Within r²SCAN+rVV10, the reaction BuCN → C5H8N* + H* (by C-H scission, with the H going to the surface's N; BuCN = pentanenitrile) on bare TiN(100) surface (cell footprint 1.16 nm²) is found to have a q_Bader of the reacting Ti atom at the transition state of 1.83 e, a q_Bader of the reacting N atom at the transition state of -1.73 e, a q_Bader of the reacting C atom at the transition state of -0.13 e and a q_Bader of the reacting H atom at the transition state of 0.31 e.